First-principles data

| Compound | Symmetry | Method | Hyperbolic window width ΔE [eV] | C*ab | Lightness index L* | a* (+ red, − green) | CIELAB yellow-blue coordinate b* | Minimum plasma energy over polarizations [eV] |
|---|---|---|---|---|---|---|---|---|
| calcium gold silicide CaAu₃Si | P4/nmm, no. 129 | DFT-r2SCAN | 0.00 | 5.4 | 81 | 3 | 5 | 5.38 |
| Hf-Pd-Cu compound Hf₄PdCu | P4/mmm, no. 123 | DFT-r2SCAN | 0.00 | 1 | 79 | 0.00 | 0.0 | 2.62 |
| yttrium germanide YGe₂ | Cmmm, no. 65 | DFT-r2SCAN | 0.00 | 5 | 80 | 2 | 5 | 2.93 |
| Li-Ca-Pd compound LiCaPd | Pnma, no. 62 | DFT-r2SCAN | 0.00 | 3 | 79 | 0.00 | 3 | 3.48 |
| Mn-Fe-Co compound MnFe₂Co₃ | P4/mmm, no. 123 | DFT-r2SCAN | 0.00 | 1 | 78 | 1 | 1 | 4.65 |
| Ti-Mn-Sn compound TiMnSn₄ | P6₂22, no. 180 | DFT-r2SCAN | 0.00 | 3 | 79.5 | 2 | 1 | 2.47 |
| Mg2PdIn2 | I4/mmm | DFT-r2SCAN | 0.00 | 3.9 | 94 | -1 | 4 | 7.50 |
| TiTeS | P3m1, no. 156 | r2SCAN+rVV10 | 0.00 | 9 | 70 | -7 | 5 | 0.56 |